Calculated properties

DFT (PBE) gives InCsI4 (space group I4_1, #80) a calculated electronic band gap of 2.77 eV.